When HCOOH(ads) → HCOO(ads) + H(ads) on MeCp-covered Ir(111) (1.9 MeCp/nm²) (1.61 nm² cell) is calculated with optB88-vdW//rev-vdW-DF2 (remark: the same calculation in rev-vdW-DF2 missed its lab check on clean surfaces' barriers), the forward activation barrier from the adsorbed reactant is 0.16 eV and the Ea of the reverse step, with the products adsorbed apart as the reference is 0.80 eV.